DFT results

With DFT-r2SCAN, we obtain for neutral interstitial O (O_i) in RbHgTlCl6 (P312) (vs. pure elements, 27 atoms/cell) a ΔEf of 0.75 eV. With DFT-r2SCAN, we obtain for neutral antisite S on the Sn sublattice (S_Sn) in VSn3S8 (R-3m) (vs. pure elements, 24 atoms/cell) (remark: doubtful: the reference from which the result counts may be unsound) a ΔEf of 2.35 eV. With r²SCAN+SOC, we obtain for a neutral Ba vacancy (V_Ba) (site 2 of 2) in Ba6PdAu2Ag (R3) (vs. pure elements, 30 atoms/cell) (remark: doubtful: it includes the strain energy of another functional's geometry) a ΔEf of 1.61 eV. Calculations on a neutral W vacancy (V_W) (site 2 of 6) in ZrTaW14 (Cmmm) (vs. pure elements, 32 atoms/cell) with DFT-HSE06 (remark: doubtful: it includes the strain energy of another functional's geometry) yield a ΔEf of 4.88 eV. With r²SCAN+SOC, we obtain for neutral interstitial N (N_i) in NbRu5NiAl5 (I-4m2) (vs. pure elements, 24 atoms/cell) (remark: doubtful: it includes the strain energy of another functional's geometry) a ΔEf of 1.35 eV. With DFT-PBEsol, we obtain for a neutral Rh-on-La antisite in La4Rh3 (I-43d) (28-atom cell, La-rich) a ΔEf of 3.14 eV. Calculations on neutral antisite Sn on the Si sublattice (Sn_Si) (site 5 of 5) in ordered Si0.5Ge0.1Sn0.4 (Imm2) (vs. pure elements, 30 atoms/cell) with PET-OMat-S (machine-learned potential) yield a ΔEf of -0.01 eV. Calculations on a neutral Pb vacancy (V_Pb) (site 2 of 4) in ordered PbS0.75Se0.25 (Cmmm) (vs. pure elements, 32 atoms/cell) with DFT-r2SCAN yield a ΔEf of 2.67 eV.